At the LAK on r2SCAN geometries level, an O atom (bonded to 3 In; to 4 In without the defect; 1.36 Å from the defect) at interstitial H (charge +1; as a hydroxyl; nearest metals In at 2.6 Å, In at 2.6 Å, In at 2.7 Å, In at 2.8 Å and In at 2.8 Å) in amorphous In-Zn-O with In:Zn = 1:1 (remark: such values missed their lab check; a learned potential made the glass; includes a lasting rearrangement of the glass) shows a ¹⁷O QCC (C_Q) of -3.35 MHz.